DFT results

Compound, Symmetry, Theory, Result
Zn₇Ni₈VO₁₆, R-3m, r2SCAN+U, heat of formation -1.44 eV/atom
ZrSiO₄, I4₁/amd, G0W0 from r2SCAN, offset of the lowest direct bandgap above the fundamental bandgap in one-shot GW before excitonic corrections 0.28 eV